First-principles data

Crystal	Case	Method	Remark	Fermi-contact term A_iso for N-14, atom of highest spin density, q = +2 [MHz]
O vacancy with added N near the amorphous SiO2/amorphous InGaZnO4 interface	0.8 Å from interface 1 on the amorphous InGaZnO4 side	HSE06	one site in one model; this method missed its lab check	42.1
vacant O site with 2 N occupying 2 adjacent O sites, near the amorphous Al2O3/amorphous InGaZnO4 interface	1.2 Å from interface 1 on the amorphous Al2O3 side	HSE06	one site in one model; this method missed its lab check	14.7